Calculated properties

VHfTaS6 (space group R-3) (R-3 order with 100% unlike pairs) was studied in r2SCAN+D3(BJ), where its V/N equals 20 Å^3/atom.
LaTiNO2 (space group I212121) (+3% biaxial strain in the (001) plane) was studied in r2SCAN+rVV10, where its hole effective mass (harmonic mean over directions) equals 1.051 m₀, its elastic strain energy equals 25.97 meV/atom and its average in-plane stress (σxx + σyy)/2 (tensile > 0) equals 11.12 GPa.